{"compound": "Cu3Ta7O19", "space_group": "P63/m", "method": "r2SCAN+U", "position of the strongest IR band [cm^-1]": 482, "IIR of the most intense line [km/mol per formula unit]": 9739, "summed intensity of all IR-active modes per unit volume [km/mol per Å³]": 138.09, "strongest IR peak intensity normalized to the sum of all IR intensities [%]": 21}
{"compound": "ThV4O12", "space_group": "Pbcn", "method": "r2SCAN", "position of the strongest IR band [cm^-1]": 814, "IIR of the most intense line [km/mol per formula unit]": 7649, "summed intensity of all IR-active modes per unit volume [km/mol per Å³]": 77.63, "strongest IR peak intensity normalized to the sum of all IR intensities [%]": 33, "frequency of the highest optical mode at q = 0 neglecting LO–TO splitting [cm^-1]": 1043}